First-principles data

crystal; system; theory; remark; Cl–Ge bond length [angstrom]; z − z(top heavy atom of the adsorbate-free surface) [angstrom]
clean NiSi(010) slab (Miller indices referred to the Pnma cell with b shortest); Cl atom (bonded to Ge) of intact adsorbed GeCl4, coverage 0.89 × 10¹⁴ cm⁻²; r2SCAN+rVV10; "the thin slab distorts; the surface is metastable, as it has a lower form; partly dissociated, with a bond stretched by over 18%; at best metastable, as a reacted form is lower"; 2.15; 4.3